First-principles data

La5Au2O2 (space group Fmmm) was studied in r2SCAN+rVV10, where its incompressibility equals 73 GPa.
LaPtAl₃ (space group Pnma, #62) was studied in r2SCAN, where its density of states at the Fermi energy equals 0.36 per eV per atom.
Within r2SCAN, BaCuAg (space group I-4m2) is found to have an electric field gradient (EFG) Vzz at copper nuclei of 4.72 ×10²¹ V/m², an electric field gradient asymmetry η at the copper nucleus of 0.31, a size of the Cu NMR quadrupolar coupling CQ of 25.1 MHz, a highest-frequency Cu NQR line of 12.8 MHz, an electric field gradient (EFG) Vzz at silver nuclei of 10.4 ×10²¹ V/m² and an electric field gradient asymmetry η at the silver nucleus of 0.06.
Within HSE06, C₁₅H₁₂N₄OS (space group P-1, #2) is found to have a theoretical smallest direct gap of 3.58 eV and a theoretical band-gap energy (incl. SOC) of 3.56 eV.
CdMnI₄ (space group C2/m, #12) was studied in HSE06, where its theoretical band gap equals 2.90 eV.
Within r2SCAN+rVV10, LiCaPaS₄ (space group Imma, #74) is found to have an electron effective mass me* along the b direction of 3.1 mₑ and an electron effective mass along the a axis of 12 mₑ.
Within r2SCAN shifted to the HSE06 gap, CsKAuH₃ (space group P6₃/mmc, #194) is found to have an absorption threshold for vertical transitions at α = 1 μm⁻¹ of 3.54 eV, a theoretical excess of the optical onset over the energy gap of 0.34 eV, an absorption threshold for vertical transitions at α = 10 μm⁻¹ of 3.62 eV, an optical absorption coefficient for vertical transitions at a wavelength of 589 nm of 0.00 per μm and a photovoltaic efficiency limit of a 0.5 μm film from direct optical transitions of 1.0 %.
Within r2SCAN, BaAuSn2 (space group Cmcm) is found to have a formation energy per atom of -0.68 eV atom⁻¹.
Within r2SCAN+U, K₂NaNiF₆ (space group I4/mmm, #139) is found to have a saturation magnetic polarisation Js of 0.086 T.
Hf₄CN (space group I4₁md, #109) was studied in r2SCAN, where its lightness in the CIE L*a*b* color space equals 71, its redness (a*) equals 1, its CIELAB b* equals 6 and its chroma C* equals 6.
Hf₅Zr₃N₂ (space group Ibam, #72) was studied in r2SCAN, where its theoretical band gap equals 0.00 eV.
La₂Ir₂In (space group P4/mbm, #127) was studied in r2SCAN, where its imaginary part of the dielectric constant due to interband transitions at 3 eV equals 15 and its imaginary part of the dielectric constant due to interband transitions at 5 eV equals 6.8.
Within r2SCAN+SOC, Rb₃AuHCl (space group P2₁/m, #11) is found to have a valence-band spin splitting of 0.00 meV, a spin-splitting parameter α of the valence band of 0.00 eV Å, a conduction-band spin splitting of 0.00 meV and a k-linear conduction-band spin-splitting coefficient of 0.00 eV Å.
Ni₄Be₃Si (space group R-3m, #166) was studied in r2SCAN, where its plasma energy equals 5.86 eV, its rms electron group velocity at EF equals 4.85 ×10⁵ m/s, its ρλ equals 7.52 ×10⁻¹⁶ Ω m², its lowest Drude plasma frequency equals 5.36 eV, its maximum Drude plasma frequency equals 6.10 eV and its ρλ product along the best axis equals 7.13 ×10⁻¹⁶ Ω m².
Ti4RuCu (space group P4/mmm) was studied in r2SCAN, where its reflectance (λ = 450 nm) equals 56 %, its reflectance (λ = 550 nm) equals 57 %, its reflectance (λ = 633 nm) equals 58 % and its reflectance (λ = 650 nm) equals 58 %.
CsAgUS3 (space group Cmcm) was studied in r2SCAN+rVV10, where its magnitude of the U spin magnetic moment with spin-orbit coupling equals 1.80 μ_B and its net spin magnetisation including spin-orbit coupling equals 1.88 μB per formula unit.
Within r2SCAN shifted to the HSE06 gap, Sr2MnS2F2 (space group P-4m2) is found to have an absorption threshold for vertical transitions at α = 1 μm⁻¹ of 4.00 eV, a theoretical excess of the optical onset over the energy gap of 0.16 eV, an absorption threshold for vertical transitions at α = 10 μm⁻¹ of 4.10 eV, an optical absorption coefficient for vertical transitions at a wavelength of 589 nm of 0.00 per μm and a photovoltaic efficiency limit of a 0.5 μm film from direct optical transitions of 0.0 %.
Within r2SCAN, NbPtAu (space group Cmcm, #63) is found to have a mean Nb Bader volume of 13.2 Å³, a mean Pt Bader volume of 19.1 Å³ and a mean Au Bader volume of 17.8 Å³.
CeLu₃Ru₃ (space group R3m, #160) was studied in r2SCAN, where its partial DOS of Ce 5d states at EF per eV and Ce atom equals 0.31, its partial DOS of Ce 4f states at EF per eV and Ce atom equals 0.36, its partial DOS of Lu 5d states at EF per eV and Lu atom equals 0.39, its partial DOS of Lu 4f states at EF per eV and Lu atom equals 0.002 and its partial DOS of Ru 4d states at EF per eV and Ru atom equals 0.25.
Within HSE06, Ba₂Cu₂VF₁₂ (space group P-1, #2) is found to have a size of the largest magnetic moment inside any copper atomic sphere of 0.81 μ_B and a size of the largest magnetic moment inside any vanadium atomic sphere of 0.77 μ_B.
Within r2SCAN, La6CoCu2 (space group P21/c) is found to have a partial DOS of La 5d states at EF per eV and La atom of 1.01, a partial DOS of La 4f states at EF per eV and La atom of 0.10, a partial DOS of Co 3d states at EF per eV and Co atom of 0.41 and a partial DOS of Cu 3d states at EF per eV and Cu atom of 0.067.
Within r2SCAN+rVV10, RbMg(NH)(NH₂) (space group Pnma, #62) is found to have a formation energy per atom of -0.61 eV atom⁻¹.
ThReI (space group R-3m, #166) was studied in r2SCAN+rVV10, where its n(I 5p) per atom summed over filled states equals 5.2 and its DOS-weighted average of E − EF over occupied I 5p states equals -4.00 eV.
Tl3Sr2NpSe6 (space group C2/m) was studied in r2SCAN+rVV10, where its magnetic moment per atom equals 0.17 μB/atom.
rock-salt ZrC (space group Fm-3m) was studied in r2SCAN, where its plasma energy equals 3.26 eV, its rms electron group velocity at EF equals 6.44 ×10⁵ m/s and its ρλ equals 32.2 ×10⁻¹⁶ Ω m².
Pr₆Pd₁₃Cd₄ (space group Im-3m, #229) was studied in r2SCAN, where its ratio of absorption cross-section to particle volume for a small sphere suspended in water at wavelengths of 400 to 700 nm equals 16 μm²/μm³ and its ratio of absorption cross-section to particle volume for a small sphere suspended in water at wavelengths of 700 to 1350 nm equals 5.0 μm²/μm³.
Within r2SCAN+rVV10, RbLi₂YCl₆ (space group R-3, #148) is found to have a theoretical smallest direct gap of 5.91 eV.
ZrMn₂Ni₉ (space group P4/mmm, #123) was studied in r2SCAN, where its lightness in the CIE L*a*b* color space equals 82, its redness (a*) equals -1, its CIELAB b* equals 1 and its chroma C* equals 2.
Within r2SCAN, La₂Au₄Zn₃Ga (space group P-4m2, #115) is found to have a DOS at EF with SOC of 0.61 per eV per atom.
ZnGa4Al7 (space group P-3m1) was studied in r2SCAN, where its average Zn Bader charge equals -0.43 e, its average Ga Bader charge equals -0.45 e and its average Al Bader charge equals 0.32 e.
Ba₃In₁₁ (space group Immm, #71) was studied in r2SCAN, where its imaginary part of the dielectric constant due to interband transitions at 3 eV equals 12 and its imaginary part of the dielectric constant due to interband transitions at 5 eV equals 3.7.
YSn₂ (space group Cmmm, #65) was studied in r2SCAN, where its ε1 at 633 nm equals -3.6 and its ε″(633 nm) equals 20.